Simulation summary

LAK on r2SCAN geometries gives a Ga atom (bonded to 6 O at 1.94 to 2.15 Å) in amorphous In-Ga oxide (In:Ga = 1:5) (defect-free, quenched sample 7) (remark: such values missed their lab check; a learned potential made the glass) a quadrupole coupling C_Q of ⁷¹Ga of 10.6 MHz.
DFT (r2SCAN) gives a Ga atom (bonded to 4 O; 3.24 Å from the defect) at interstitial H (charge -1; as H on metal; nearest metals Ga at 1.6 Å, Zn at 1.9 Å, Ga at 3.0 Å, Ga at 3.2 Å and Ga at 3.2 Å) in non-crystalline Ga-Zn oxide of metal composition Ga:Zn = 5:1 (remark: such values missed their lab check; a learned potential made the glass; usually not the lowest form at this charge) a quadrupole coupling C_Q of ⁷¹Ga of 11.9 MHz and a field-gradient asymmetry η of 0.51.
LAK on r2SCAN geometries predicts that a Ga atom (bonded to 5 O; 3.87 Å from the defect) at an O vacancy holding one H (charge -1; as H on metal; the missing O was bonded to 2 Ga and 1 Zn; nearest metals Ga at 1.6 Å, Zn at 1.8 Å, Ga at 3.1 Å, Zn at 3.4 Å and Ga at 3.5 Å) in non-crystalline Ga-Zn oxide of metal composition Ga:Zn = 2:1 (remark: such values missed their lab check; a learned potential made the glass; metals trap two of the electrons) has a quadrupole coupling C_Q of ⁷¹Ga of -13.3 MHz.
LAK on r2SCAN geometries predicts that a Ga atom (bonded to 6 O; to 5 O without the defect; 3.86 Å from the defect) at interstitial H (charge -1; as H on metal; nearest metals Ga at 1.5 Å, Ga at 1.9 Å, Ga at 2.8 Å, In at 3.0 Å and Ga at 3.1 Å) in amorphous In-Ga oxide (In:Ga = 1:2) (remark: such values missed their lab check; a learned potential made the glass; usually not the lowest form at this charge) has a quadrupole coupling C_Q of ⁷¹Ga of 7.9 MHz.
LAK on r2SCAN geometries gives a Ga atom (bonded to 4 O; 2.71 Å from the defect) at an O vacancy (charge +2; the missing O was bonded to 3 Ga; nearest metals Ga at 1.4 Å, Ga at 2.0 Å, Ga at 2.3 Å, Ga at 2.7 Å and Ga at 3.3 Å) in Ga$_{2}$O$_{3}$ in the amorphous state (remark: such values missed their lab check; a learned potential made the glass) a quadrupole coupling C_Q of ⁷¹Ga of -7.9 MHz.
HSE06 on r2SCAN geometries predicts that a Ga atom (bonded to 5 O; 3.58 Å from the defect) at interstitial H (charge -1; as H on metal; nearest metals Zn at 1.6 Å, Zn at 1.8 Å, In at 2.6 Å, Ga at 3.1 Å and Ga at 3.4 Å) in amorphous In-Ga-Zn oxide (In:Ga:Zn = 2:3:1) (remark: such values missed their lab check; a learned potential made the glass; usually not the lowest form at this charge; includes a lasting rearrangement of the glass) has a quadrupole coupling C_Q of ⁷¹Ga of 16.4 MHz.